Calculated properties

## WP₂ (Cmc2₁, No. 36)
optB88-vdW//rev-vdW-DF2 results
remark: not checked against measurements
free energy of formation from the elements (solid W + black phosphorus) at 200 °C, harmonic approximation: -0.345 eV per atom
free energy of formation from the elements (solid W + black phosphorus) at 300 °C, harmonic approximation: -0.339 eV per atom
free energy of formation from the elements (solid W + black phosphorus) at 400 °C, harmonic approximation: -0.334 eV per atom

## Ni3Al4 (Ia-3d)
r2SCAN+rVV10//rev-vdW-DF2 results
remark: not checked against measurements
harmonic-level free energy change on formation from the elements at 200 °C: -0.625 eV per atom
harmonic-level free energy change on formation from the elements at 300 °C: -0.621 eV per atom
harmonic-level free energy change on formation from the elements at 400 °C: -0.617 eV per atom

## ε-Ni₃N
optB88-vdW//rev-vdW-DF2 results
remark: not checked against measurements
Gibbs energy of formation, harmonic approximation, 200 °C, N₂ pressure 1 bar, from solid Ni: 0.083 eV per atom
Gibbs energy of formation, harmonic approximation, 300 °C, N₂ pressure 1 bar, from solid Ni: 0.103 eV per atom
Gibbs energy of formation, harmonic approximation, 400 °C, N₂ pressure 1 bar, from solid Ni: 0.123 eV per atom

## Ti5Si4 (P41212)
r2SCAN+rVV10//rev-vdW-DF2 results
remark: not checked against measurements
harmonic-level free energy change on formation from the elements at 200 °C: -0.828 eV per atom
harmonic-level free energy change on formation from the elements at 300 °C: -0.824 eV per atom
harmonic-level free energy change on formation from the elements at 400 °C: -0.819 eV per atom

## Pt₆Si₅ (P2₁/m, No. 11)
RPBE//rev-vdW-DF2 results
remark: not checked against measurements
harmonic-level free energy change on formation from the elements at 200 °C: -0.669 eV per atom
harmonic-level free energy change on formation from the elements at 300 °C: -0.670 eV per atom
harmonic-level free energy change on formation from the elements at 400 °C: -0.672 eV per atom

## B₆C (Cmcm, No. 63)
RPBE//rev-vdW-DF2 results
remark: not checked against measurements
harmonic-level free energy change on formation from the elements at 200 °C: -0.039 eV per atom
harmonic-level free energy change on formation from the elements at 300 °C: -0.039 eV per atom
harmonic-level free energy change on formation from the elements at 400 °C: -0.039 eV per atom

## ε-TaN (P-62m, No. 189)
rev-vdW-DF2 results
remark: not checked against measurements
Gibbs energy of formation, harmonic approximation, 200 °C, N₂ pressure 1 bar, from solid Ta: -1.065 eV per atom
Gibbs energy of formation, harmonic approximation, 300 °C, N₂ pressure 1 bar, from solid Ta: -1.014 eV per atom
Gibbs energy of formation, harmonic approximation, 400 °C, N₂ pressure 1 bar, from solid Ta: -0.963 eV per atom

## zeta-Fe2N-type W₂C
optB88-vdW//rev-vdW-DF2 results
remark: not checked against measurements
harmonic-level free energy change on formation from the elements at 200 °C: -0.068 eV per atom
harmonic-level free energy change on formation from the elements at 300 °C: -0.071 eV per atom
harmonic-level free energy change on formation from the elements at 400 °C: -0.073 eV per atom

## tetragonal Ni₁₂P₅
RPBE//rev-vdW-DF2 results
remark: not checked against measurements; has imaginary modes
free energy of formation from the elements (solid Ni + black phosphorus) at 200 °C, harmonic approximation: -0.476 eV per atom
free energy of formation from the elements (solid Ni + black phosphorus) at 300 °C, harmonic approximation: -0.479 eV per atom
free energy of formation from the elements (solid Ni + black phosphorus) at 400 °C, harmonic approximation: -0.483 eV per atom

## B20 CoSi (P2₁3, No. 198)
r2SCAN+rVV10//rev-vdW-DF2 results
remark: not checked against measurements
harmonic-level free energy change on formation from the elements at 200 °C: -0.500 eV per atom
harmonic-level free energy change on formation from the elements at 300 °C: -0.498 eV per atom
harmonic-level free energy change on formation from the elements at 400 °C: -0.496 eV per atom

## Ru2Al3 (I4/mmm)
r2SCAN+rVV10//rev-vdW-DF2 results
remark: not checked against measurements
harmonic-level free energy change on formation from the elements at 200 °C: -0.731 eV per atom
harmonic-level free energy change on formation from the elements at 300 °C: -0.727 eV per atom
harmonic-level free energy change on formation from the elements at 400 °C: -0.722 eV per atom

## ReO3-type TiF₃
rev-vdW-DF2 results
remark: not checked against measurements; open d shells are described poorly without a U
Gibbs energy of formation, harmonic approximation, 200 °C, F₂ pressure 1 bar, from solid Ti: -3.125 eV per atom
Gibbs energy of formation, harmonic approximation, 300 °C, F₂ pressure 1 bar, from solid Ti: -3.065 eV per atom
Gibbs energy of formation, harmonic approximation, 400 °C, F₂ pressure 1 bar, from solid Ti: -3.006 eV per atom

## monoclinic Nb₆C₅
rev-vdW-DF2 results
remark: not checked against measurements
harmonic-level free energy change on formation from the elements at 200 °C: -0.674 eV per atom
harmonic-level free energy change on formation from the elements at 300 °C: -0.670 eV per atom
harmonic-level free energy change on formation from the elements at 400 °C: -0.666 eV per atom

## β-PdZn (P4/mmm, No. 123)
rev-vdW-DF2 results
remark: not checked against measurements; counts from a falsely ferromagnetic state of an element
harmonic-level free energy change on formation from the elements at 200 °C: -0.550 eV per atom
harmonic-level free energy change on formation from the elements at 300 °C: -0.547 eV per atom
harmonic-level free energy change on formation from the elements at 400 °C: -0.544 eV per atom

## Rh₂Si (Pnma, No. 62)
RPBE//rev-vdW-DF2 results
remark: not checked against measurements
harmonic-level free energy change on formation from the elements at 200 °C: -0.713 eV per atom
harmonic-level free energy change on formation from the elements at 300 °C: -0.715 eV per atom
harmonic-level free energy change on formation from the elements at 400 °C: -0.716 eV per atom

## Ta₃Br₇ (Cmce, No. 64)
rev-vdW-DF2 results
remark: not checked against measurements
Gibbs energy of formation, harmonic approximation, 200 °C, Br₂ pressure 1 bar, from solid Ta: -0.799 eV per atom
Gibbs energy of formation, harmonic approximation, 300 °C, Br₂ pressure 1 bar, from solid Ta: -0.740 eV per atom
Gibbs energy of formation, harmonic approximation, 400 °C, Br₂ pressure 1 bar, from solid Ta: -0.681 eV per atom

## β-Nb₃Br₈
r2SCAN+rVV10//rev-vdW-DF2 results
remark: not checked against measurements; open d shells are described poorly without a U
Gibbs energy of formation, harmonic approximation, 200 °C, Br₂ pressure 1 bar, from solid Nb: -1.026 eV per atom
Gibbs energy of formation, harmonic approximation, 300 °C, Br₂ pressure 1 bar, from solid Nb: -0.963 eV per atom
Gibbs energy of formation, harmonic approximation, 400 °C, Br₂ pressure 1 bar, from solid Nb: -0.901 eV per atom

## Co3Si (P63/mmc)
rev-vdW-DF2 results
remark: not checked against measurements
harmonic-level free energy change on formation from the elements at 200 °C: -0.262 eV per atom
harmonic-level free energy change on formation from the elements at 300 °C: -0.261 eV per atom
harmonic-level free energy change on formation from the elements at 400 °C: -0.261 eV per atom

## Ru₄Si₃ (Pnma, No. 62)
r2SCAN+rVV10//rev-vdW-DF2 results
remark: not checked against measurements
harmonic-level free energy change on formation from the elements at 200 °C: -0.572 eV per atom
harmonic-level free energy change on formation from the elements at 300 °C: -0.574 eV per atom
harmonic-level free energy change on formation from the elements at 400 °C: -0.576 eV per atom

## Hf₅Al₃ (P6₃/mcm, No. 193)
rev-vdW-DF2 results
remark: not checked against measurements; has imaginary modes
harmonic-level free energy change on formation from the elements at 200 °C: -0.279 eV per atom
harmonic-level free energy change on formation from the elements at 300 °C: -0.278 eV per atom
harmonic-level free energy change on formation from the elements at 400 °C: -0.277 eV per atom

## ZrB₁₂ (Fm-3m, No. 225)
optB88-vdW//rev-vdW-DF2 results
remark: not checked against measurements
harmonic-level free energy change on formation from the elements at 200 °C: -0.240 eV per atom
harmonic-level free energy change on formation from the elements at 300 °C: -0.242 eV per atom
harmonic-level free energy change on formation from the elements at 400 °C: -0.244 eV per atom

## ScI₃ (R-3, No. 148)
RPBE//rev-vdW-DF2 results
remark: not checked against measurements
Gibbs energy of formation, harmonic approximation, 200 °C, I2 pressure 1 bar, from solid Sc: -0.959 eV per atom
Gibbs energy of formation, harmonic approximation, 300 °C, I2 pressure 1 bar, from solid Sc: -0.901 eV per atom
Gibbs energy of formation, harmonic approximation, 400 °C, I2 pressure 1 bar, from solid Sc: -0.844 eV per atom

## RuBr3 (P63/mcm)
optB88-vdW//rev-vdW-DF2 results
remark: not checked against measurements; has imaginary modes; open d shells are described poorly without a U
Gibbs energy of formation, harmonic approximation, 200 °C, Br₂ pressure 1 bar, from solid Ru: -0.288 eV per atom
Gibbs energy of formation, harmonic approximation, 300 °C, Br₂ pressure 1 bar, from solid Ru: -0.228 eV per atom
Gibbs energy of formation, harmonic approximation, 400 °C, Br₂ pressure 1 bar, from solid Ru: -0.168 eV per atom

## V₄P₃ (Cmcm, No. 63)
RPBE//rev-vdW-DF2 results
remark: not checked against measurements
free energy of formation from the elements (solid V + black phosphorus) at 200 °C, harmonic approximation: -0.805 eV per atom
free energy of formation from the elements (solid V + black phosphorus) at 300 °C, harmonic approximation: -0.797 eV per atom
free energy of formation from the elements (solid V + black phosphorus) at 400 °C, harmonic approximation: -0.789 eV per atom